Simulation summary

Compound	Symmetry	Case	Theory	Result
rock-salt ZrN	-	(001) slab, 6.8 Å thick	PBEsol	DOS near EF (about ±0.2 eV) 0.324 states/eV per atom
Te₅Se₇	#1	neutral Se-site vacancy (V_Se) (site 5 of 7), supercell size: 36 atoms, chemical potential limit: Se-rich	PBEsol	formation energy 0.97 eV
In₃PAsSb	#44	(010) slab, 10.9 Å thick	HSE06	electron affinity (EA) 3.84 eV
magnesium hafnium nitride (MgHfN₂)	#122	-	optB88-vdW	calculated direct gap Eg,dir 2.670 eV